Relaxed structures from a DFT study of the reaction HCOOH* → HCO* + OH* on Ir(111) precovered with 3.1 acac per nm²

They can include metastable forms and reference structures, such as a clean host or a free molecule. Learned potentials proposed many of the starting structures, and made any amorphous part.

A slab (C25H35Ir150O10), relaxed in rev-vdW-DF2 with the first 100 atoms held:
220
Lattice="13.643 0 0 -6.8215 11.8152 0 0 0 30" pbc="T T F"
Ir 1.364 0.788 6
Ir 4.093 0.788 6
Ir 6.821 0.788 6
Ir 9.55 0.788 6
Ir 12.279 0.788 6
Ir 0 3.151 6
Ir 2.729 3.151 6
Ir 5.457 3.151 6
Ir 8.186 3.151 6
Ir 10.914 3.151 6
Ir -1.364 5.514 6
Ir 1.364 5.514 6
Ir 4.093 5.514 6
Ir 6.822 5.514 6
Ir 9.55 5.514 6
Ir -2.729 7.877 6
Ir 0 7.877 6
Ir 2.729 7.877 6
Ir 5.457 7.877 6
Ir 8.186 7.877 6
Ir -4.093 10.24 6
Ir -1.364 10.24 6
Ir 1.364 10.24 6
Ir 4.093 10.24 6
Ir 6.822 10.24 6
Ir 0 0 8.228
Ir 2.729 0 8.228
Ir 5.457 0 8.228
Ir 8.186 0 8.228
Ir 10.914 0 8.228
Ir -1.364 2.363 8.228
Ir 1.364 2.363 8.228
Ir 4.093 2.363 8.228
Ir 6.822 2.363 8.228
Ir 9.55 2.363 8.228
Ir -2.729 4.726 8.228
Ir 0 4.726 8.228
Ir 2.729 4.726 8.228
Ir 5.457 4.726 8.228
Ir 8.186 4.726 8.228
Ir -4.093 7.089 8.228
Ir -1.364 7.089 8.228
Ir 1.364 7.089 8.228
Ir 4.093 7.089 8.228
Ir 6.821 7.089 8.228
Ir -5.457 9.452 8.228
Ir -2.729 9.452 8.228
Ir 0 9.452 8.228
Ir 2.729 9.452 8.228
Ir 5.457 9.452 8.228
Ir 0 1.575 10.456
Ir 2.729 1.575 10.456
Ir 5.457 1.575 10.456
Ir 8.186 1.575 10.456
Ir 10.914 1.575 10.456
Ir -1.364 3.938 10.456
Ir 1.364 3.938 10.456
Ir 4.093 3.938 10.456
Ir 6.822 3.938 10.456
Ir 9.55 3.938 10.456
Ir -2.729 6.301 10.456
Ir 0 6.301 10.456
Ir 2.729 6.301 10.456
Ir 5.457 6.301 10.456
Ir 8.186 6.301 10.456
Ir -4.093 8.665 10.456
Ir -1.364 8.665 10.456
Ir 1.364 8.665 10.456
Ir 4.093 8.665 10.456
Ir 6.821 8.665 10.456
Ir -5.457 11.027 10.456
Ir -2.729 11.027 10.456
Ir 0 11.027 10.456
Ir 2.729 11.027 10.456
Ir 5.457 11.027 10.456
Ir 1.364 0.788 12.684
Ir 4.093 0.788 12.684
Ir 6.821 0.788 12.684
Ir 9.55 0.788 12.684
Ir 12.279 0.788 12.684
Ir 0 3.151 12.684
Ir 2.729 3.151 12.684
Ir 5.457 3.151 12.684
Ir 8.186 3.151 12.684
Ir 10.914 3.151 12.684
Ir -1.364 5.514 12.684
Ir 1.364 5.514 12.684
Ir 4.093 5.514 12.684
Ir 6.822 5.514 12.684
Ir 9.55 5.514 12.684
Ir -2.729 7.877 12.684
Ir 0 7.877 12.684
Ir 2.729 7.877 12.684
Ir 5.457 7.877 12.684
Ir 8.186 7.877 12.684
Ir -4.093 10.24 12.684
Ir -1.364 10.24 12.684
Ir 1.364 10.24 12.684
Ir 4.093 10.24 12.684
Ir 6.822 10.24 12.684
Ir 2.69 0.004 14.931
Ir 5.451 0.016 14.892
Ir 8.19 0.006 14.891
Ir -1.365 2.367 14.941
Ir 1.354 2.374 14.903
Ir 6.807 2.361 14.927
Ir 9.549 2.356 14.908
Ir -2.713 4.734 14.915
Ir 0 4.722 14.898
Ir 2.738 4.719 14.926
Ir 5.45 4.713 14.915
Ir 8.177 4.734 14.913
Ir -4.086 7.093 14.887
Ir -1.369 7.095 14.913
Ir 1.372 7.082 14.874
Ir 4.097 7.093 14.881
Ir 6.83 7.071 14.914
Ir -2.727 9.446 14.888
Ir -0.005 9.444 14.909
Ir 5.463 9.45 14.903
Ir 8.187 9.446 14.919
Ir 2.747 9.457 14.906
Ir 4.099 11.813 14.938
Ir 13.631 0.001 14.958
Ir 4.069 2.362 14.951
Ir 9.554 3.944 17.029
Ir -2.715 11.025 17.036
Ir -0.034 11.012 17.036
Ir 2.705 1.533 17.108
Ir 5.452 1.548 17.127
Ir 8.189 1.559 17.137
Ir 10.915 1.579 17.124
Ir 6.846 3.929 17.099
Ir -1.383 3.959 17.126
Ir 1.361 3.996 17.129
Ir 0.017 6.326 17.052
Ir 2.733 6.339 17.079
Ir 5.427 6.307 17.052
Ir 8.18 6.275 17.103
Ir 1.389 8.644 17.057
Ir 6.821 8.625 17.08
Ir -4.052 8.68 17.101
Ir -1.319 8.653 17.128
Ir -5.473 10.981 17.127
Ir 2.698 11 17.087
Ir 5.415 11.052 17.116
Ir 0.04 1.609 17.191
Ir 4.104 3.96 17.181
Ir -2.754 6.3 17.198
Ir 4.127 8.657 17.229
O 2.218 1.499 19.083
C 0.923 1.999 19.138
O 8.698 6.194 19.064
C -3.656 6.695 19.134
C -3.771 8.243 19.146
C 6.457 8.774 19.124
C 4.994 9.285 19.143
O 5.074 10.675 19.086
O 10.722 1.787 19.248
C 1.071 3.555 19.168
O -1.23 4.141 19.234
O 6.802 4.088 19.207
O -1.463 8.884 19.243
O -5.647 10.666 19.239
O 2.295 10.978 19.19
C 8.326 1.436 19.268
O 5.136 1.575 19.254
C 4.401 3.879 19.315
H 6.556 7.798 19.625
C 1.455 11.81 19.63
H 7.489 1.962 19.742
C 5.71 4.473 19.716
H -4.678 8.469 19.723
C -2.63 8.931 19.732
C 9.607 1.978 19.786
C 4.496 2.48 19.846
H 1.963 3.796 19.756
C -0.091 4.173 19.772
H 3.613 4.43 19.846
C 7.307 9.793 19.814
H -0.171 0.392 20.12
H 4.07 7.679 20.241
H 3.098 9.171 20.172
C 0.127 1.425 20.304
H -2.921 5.069 20.342
C 4.114 8.775 20.274
C -2.975 6.158 20.374
H -0.799 1.992 20.46
H -1.958 6.559 20.464
H -0.499 11.796 20.483
H 0.424 10.259 20.683
H -3.381 10.636 20.716
C 0.489 11.354 20.681
H 8.971 3.665 20.891
C 5.808 5.354 20.927
H 6.72 5.964 20.861
H 0.479 5.801 21.009
H 4.917 5.984 21.044
C -2.815 9.726 20.989
C 9.553 2.744 21.074
C 0.042 4.793 21.135
H 0.744 1.468 21.223
H 3.769 1.133 21.342
C 4.054 2.188 21.254
H -3.567 6.467 21.26
H 4.516 9.091 21.257
C 7.277 9.838 21.318
H 10.56 3.002 21.422
H -1.85 10.017 21.419
H 3.213 2.826 21.553
H -0.927 4.893 21.636
H 6.298 10.245 21.622
H 7.361 8.827 21.744
H -3.415 9.17 21.725
H -5.581 10.493 21.711
H 0.825 11.711 21.672
H 9.017 2.167 21.845
H 0.735 4.208 21.756
H 5.884 4.718 21.829
H 4.895 2.385 21.945
